First-principles data

- intermetallic CaMgAg₂Au₃ (C2): DFT (LDA) (remark: doubtful: it includes the strain energy of another functional's geometry) ΔH_mix relative to CaMgAg₅ (I4̄m2) and CaMgAu₅ (I4̄m2) -42.43 meV/atom